Calculated properties

Sr3Ir2O7 (Ccce) by DFT (r2SCAN) -> largest O–ligand distance in the first coordination shell 2.035 Å
InSbNi<sub>2</sub>O<sub>6</sub> (No. 146), +1% (0001) biaxial strain by DFT-PBEsol -> volume 11.0 Å3/atom
4H-SiC (P63mc), +1.2% biaxial strain in the (0001) plane by GW (G0W0 from PBEsol) -> calculated bandgap 3.04 eV; vs experiment: unstrained SiC (4H, P63mc): band gap = 3.26 eV (indirect)
ordered Cd<sub>0.5</sub>Zn<sub>0.5</sub>O (No. 156) by DFT (r2SCAN) -> calculated smallest direct gap 0.365 eV